DFT results

Ca2 Ge1 O6 Si1 (space group Fm-3m); MACE-MPA-0 (machine-learned potential) (remark: doubtful: the cell and its end members may not have kept one structure); alloy formation enthalpy from the Pm-3m parent compounds CaSiO$_{3}$ and CaGeO$_{3}$ 3.832 meV per atom